Computed values

Sn3Ba4TeS12 in Pm was studied in HSEsol (remark: doubtful: it includes the strain energy of another functional's geometry), where its mixing enthalpy with respect to Pnma BaTeS3 and Pnma BaSnS3 equals 23.66 meV/atom.